O vacancy in the interfacial region of orthorhombic HfO2(100) on amorphous SiO2, 0.6 Å deep in the a-SiO2 layer measured from interface 1, bonded to 1 Hf and 1 Si; TASK (remark: one site in one model; a metastable level in HSE06; the same calculation in HSE06 missed its lab check); defect charge transition energy (+2/+1) above the valence band edge of orthorhombic HfO2: 4.05 eV; defect charge transition energy (+1/0) above the valence band edge of orthorhombic HfO2: 2.20 eV; defect charge transition energy (0/-1) above the valence band edge of orthorhombic HfO2: 5.22 eV